BeScON (Pca21) by r2SCAN -> ΔEf -2.48 eV atom⁻¹
monoclinic SrCuZnF7 (P2_1/c) by r2SCAN -> ΔEf -2.73 eV atom⁻¹
tetragonal MgHfZn2 (P4/mmm) by r2SCAN -> ΔEf -0.19 eV atom⁻¹
monoclinic Ba2CuTaTe5 (Pm) by r2SCAN -> ΔEf -1.06 eV atom⁻¹
rhombohedral NiCr2ReO6 (R-3) by r2SCAN+U -> ΔEf -1.82 eV atom⁻¹
triclinic Cu2Ti2O5 (P-1) by r2SCAN -> ΔEf -2.35 eV atom⁻¹
monoclinic Ba2HfReN5 (C2/m) by r2SCAN -> ΔEf -1.01 eV atom⁻¹
Cu3VO6 (P21/c) by r2SCAN -> ΔEf -1.33 eV atom⁻¹